DFT results

formula	system	functional	remark	E_B(Si 2p3/2) (adsorbate-free surface E_vac = 0, calibrated to one experimental line) [eV]	Si 2p3/2 chemical shift referenced to the substrate's own Si 2p3/2 line [eV]	Si 2p3/2 initial-state shift vs. the substrate line [eV]	relaxation contribution to the Si 2p3/2 chemical shift with respect to the substrate peak [eV]
H-covered Si(100)-p(2×1) with all dimers doubly occupied (one H per dimer Si)	surface Si atom (bonded to H and 2 Si; 0.1 Å above the adsorbate-free surface's top heavy atom) beside intact adsorbed NH2, adsorbed at an areal density of 0.85/nm²	r2SCAN ΔSCF on r2SCAN+rVV10 geometries	its lab check passed, but had no case like this; at best metastable, as a reacted form is lower; a bond of the surface opens	104.05	0.20	0.04	0.16
clean β-Si3N4(0001) surface	surface Si atom (bonded to 3 N and H; 0.4 Å below the adsorbate-free surface's top heavy atom) beside intact adsorbed B2H6, adsorbed at an areal density of 0.67/nm²	r2SCAN ΔSCF on r2SCAN+rVV10 geometries	its lab check passed, but had no case like this; the surface is metastable, as it has a lower form; at best metastable, as a reacted form is lower	107.15	0.34	0.40	-0.06